Simulation summary

Task: estimate the optB88-vdW result for the $\mathrm{Au_{Ir}}$ defect in LaTa$_2$Ir$_2$ (I4/mmm) (1 in 10).
Answer: density of electronic states g(E) within roughly 0.4 eV on either side of the Fermi level 0.687 states/eV per atom